Task: estimate the r²SCAN+rVV10 result for OH adsorbed on monolayer MoSe2 (freestanding) (coverage 0.66 per nm², reacted: split into O (on Mo) and SeH (with Se from the surface, unbound), 1 O-H bond opened) (remark: not checked against measurements; other products may be lower).
Answer: ΔE_ads, reactive, from the gas phase (exothermic < 0) -0.80 eV

Task: estimate the DFT-HSE06 result for the gold interstitial in GaN (charge +2, spin 1/2, about Cs symmetry, nucleus: Ga with 4 N at 1.90 to 2.01 Å and 1 Ga at 2.73 Å, 5.69 Å from the atom with the most spin).
Answer: net spin within the atom's Voronoi cell 0.000 electrons and spin-up minus spin-down p occupation in the atom's PAW sphere -0.001 electrons

Q: What does HSE06+rVV10 on r²SCAN+rVV10 geometries give for lone Nb adatom on a suspended 1H-MoS2 sheet, one layer thick, where the three S columns around one ring are vacant (adatom binding site, substrate supercell of 75 atoms)?
A: The energy of the highest occupied state referenced to the atom-side vacuum level is -5.81 eV and the E_LUMO − E_vac (atom side) is -4.89 eV.

Q: What does binary-encounter-Bethe (BEB) theory on G0W0 levels//ωB97X-D3(BJ) give for gaseous [Al(NMe2)3]2 (name: tris(dimethylamido)aluminium dimer) (remark: not checked against measurements)?
A: The 8 eV total electron ionisation (EI) cross-section is 0.124 Å², the 10 eV total electron ionisation (EI) cross-section is 1.76 Å², the 12 eV total electron ionisation (EI) cross-section is 3.94 Å², the 15 eV total electron ionisation (EI) cross-section is 9.51 Å², the 20 eV total electron ionisation (EI) cross-section is 22.4 Å² and the 30 eV total electron ionisation (EI) cross-section is 41.0 Å².

Q: What does rev-vdW-DF2//r²SCAN+rVV10 give for the reaction OH* + phenol → OPh* + H2O (surface group's replacement) on hydroxylated β-Ga2O3(010), with 5.8 terminal OH and 5.8 bridging OH per nm² (1.37 nm² cell) (remark: not checked against measurements; the barrier may be largely the molecule's release from another site)?
A: The activation energy from the adsorbed state is 0.57 eV, the ΔETS with reactants at infinite separation as reference is -0.33 eV, the backward barrier from the adsorbed products is 0.16 eV and the overall energy barrier including desorption (largest rise from any state to a later one) is 0.75 eV.

Q: What does HSE06 ΔSCF on r²SCAN+rVV10 geometries give for a C atom (in C6H6N; bonded to H and 2 C; one of 5 alike) of the adsorbed product of the step OH* + aniline → NHPh* + H2O on hydroxyl-covered anatase TiO2(001) with a terminal OH density of 4.7 × 10¹⁴ cm⁻² (adsorption density 0.78 nm⁻²) (remark: not checked against measurements; the real surface's full reconstruction is left out; the product may have lower forms)?
A: The core-level C 1s binding-energy shift (relative to C bonded to H and 2 C in gaseous aniline, C-C 1.39 to 1.40 Å) is -0.60 eV.

Q: What does r²SCAN on HSE06 geometries give for a titanium atom occupying a hafnium lattice site paired with an aluminum atom occupying a silicon lattice site in zircon-type HfSiO4 (charge 0, spin 1/2, about Cs symmetry, nucleus: O with 1 Si at 1.63 Å, 1 Hf at 2.10 Å and 1 Ti at 2.26 Å, 2.7 Å from the atom with the most spin, mean of 2 alike)?
A: The ¹⁷O NQCC is 2.60 MHz and the net spin within the atom's Voronoi cell is 0.035 electrons.

Task: estimate the DFT-PBEsol result for the band of the O-H stretch of weakly hydrogen-bonded OH bonded to Si (the lower in wavenumber of 2 such; one mode per cell) at the reacting site before the step O-HfI3* + H → O-HfI2* + HI (earlier: HfI4 binds at O-H and loses I as HI) on α-cristobalite SiO2(101) surface with 4.9 single silanol groups per nm² (1.6 nm² per periodic cell).
Answer: average length of the stretching bonds 0.986 angstrom

Task: estimate the DFT-r2SCAN result for interfacial P in the Ir(111)/N-TaN(0001) coincidence interface (N-terminated TaN, WC structure type) (minimum-energy site, areal solute density 1/1.02 nm⁻², commensurate 16:13 surface cells, θ = 13.9°, ε(TaN) = 2.7%, 2.7%) (remark: an idealized interface, with no sites tried inside the TaN).
Answer: nearest N neighbor distance of the P solute 1.68 angstrom, nearest Ir neighbor distance of the P solute 2.23 angstrom, Bader charge of solute P 1.12 e and Voronoi volume of the P solute 14.4 Å3

Task: estimate the DFT-r2SCAN result for Mn migration by the interstitial mechanism in TiTaN2 (I41/amd) (an ordered alloy).
Answer: QTAIM charge of Mn in the ground-state configuration 0.34 e, magnetic moment of Mn in the lowest-energy state 0 Bohr magnetons, defect relaxation volume in the ground state 16.8 Å3, shortest Mn-N distance in the lowest-energy state 1.86 angstrom and shortest Mn-Ti distance in the lowest-energy state 1.95 angstrom

Task: estimate the r²SCAN+rVV10 result for the band of the Hf-N stretch of N bonded to two C and Hf (mixed with the rock of CH3 bonded to N; 2 modes per cell) at the reacting site after the step N-H* + Hf(NMe2)4 → N-Hf(NMe2)3* + HNMe2 on (NH2 + H)/AlN(10-10) at full coverage (one NH2 atop each surface Al, one H atop each surface N) (0.9 nm² per periodic cell) (remark: noisy force constants; the product may have lower forms).
Answer: longitudinal Cartesian force constant between the bonded atoms 15.5 eV/Å² and portion of the band attributable to the stated motion 33 %

Task: estimate the PBEsol on r²SCAN geometries result for the chromium interstitial in TiAlN2 (I41/amd, No. 141) (ordered phase of the alloy) (remark: not checked against measurements).
Answer: dissolution energy of Cr, referenced to bulk Cr 8.16 eV